DFT results

compound & symmetry & theory & remark & top optical phonon [cm-1] \\
\hline
SrRh$_2$Ge$_2$ & I4/mmm, No. 139 & DFT-PBEsol & without LO-TO splitting & 264 \\
Ga$_2$AlP$_2$Sb & P3m1, No. 156 & DFT-PBEsol & without LO-TO splitting & 418 \\